1. CoTeI in C2/m, sheet, 2 layers: rVV10 cleavage energy 0.40 J/m^2
2. AgSnInSe3 in Cmcm: HSE06 calculated E_g^dir 1.565 eV
3. Au₂Ag₂SnBi(100) surface in I4mm, 8.3 Å thick layer: PBEsol E_surf 0.84 J/m^2
4. SnSi₃(010) surface in Imm2, 19.8 Å thick hydrogen-passivated film: HSE06 calculated band-gap energy 0.80 eV
5. Pt₁₂Pd₃Ga in P4/mmm, neutral missing palladium atom (v_{Pd}) (site 2 of 2), cell size N_atoms = 32: vdW-DF2 N(E) within ~0.4 eV of E_F 1.214 states/eV per atom
6. Hf₄ZrSSe₉ in P3m1, neutral missing selenium atom (v_{Se}) (site 3 of 9), 45 atoms per supercell, pure elements as reference: r2SCAN+D3(BJ) ΔE_f 4.14 eV
7. MgIn₂Te₄ (magnesium indium telluride) in Ama2: PET-OMAD-S (machine-learned potential) formation energy -0.43 eV atom⁻¹
8. Pb₃S₂Se(010) surface in C2/c, 19.0 Å thick layer: r²SCAN mean distance to the closest neighbouring atom 2.885 Å, z_max − z_min of the slab's atomic positions 17.24 Å, min. internuclear distance 2.776 Å
9. La2PtN2 in I4/mmm: MACE-MPA-0 (machine-learned potential) volume per atom 18.0 Å^3/atom
10. Pb2FeTaO6 in I4/m: PET-OMat-S (machine-learned potential) (remark: not the ground state; without LO-TO splitting) highest phonon wavenumber at q = 0 (without LO–TO splitting) 743 cm⁻¹
11. MoPt₃(110) surface in Pmmm, 4.5 Å thick layer: MS-B86bl (remark: doubtful: it includes the strain energy of another functional's geometry) E_surf 1.88 J/m^2
12. Pd₄GaAl₃ in R3, neutral palladium antisite on the gallium site (Pd_{Ga}), 32 atoms per supercell, pure elements as reference: WC (remark: doubtful: it includes the strain energy of another functional's geometry) ΔE_f 1.21 eV
13. Nb₃Pd in Cmmm: HSE12s calculated band-gap energy 0.00 eV
14. HfNAt in Pmmn, 2D slab, 2L: HSE06+D3 IP 5.53 eV
15. Nb₂W₂S₇Se in P1, neutral selenium antisite on the sulfur site (Se_{S}) (site 5 of 7), cell size N_atoms = 24: r2SCAN+D3(BJ) average outward displacement of the defect's nearest neighbors 0.031 Å, maximum atomic displacement in the host lattice 0.032 Å
16. Mn₈N in Fm3̄m, substitutional oxygen impurity at the nitrogen site (O_{N}), 1 out of 4: r²SCAN (remark: doubtful: the cells may be in different spin or electronic states, so their differences needn't come from the stated change) substitution energy E_sub 0.84 eV